Computed values

According to r2SCAN+rVV10, the reaction O-H* + SiMe3(NMe2) + MeNH2 → O-SiMe3* + HNMe2 + MeNH2 (first ligand exchange) on α-cristobalite SiO2(101) with 4.9 single silanols per nm² (1.63 nm² cell) has a new Si-O bond length in the product of 1.65 Å.

At the r2SCAN+rVV10 level, the etch step (*Si)2(*SiH)SiH + MeOH(g) → (*Si)2(*SiH)Si(OCH3) + H2(g) (MeOH replacing H) on Si(100)-(2×1), with one H on each dimer atom (1.18 nm² cell) shows a d(Si–O) of the new bond in the product of 1.65 Å.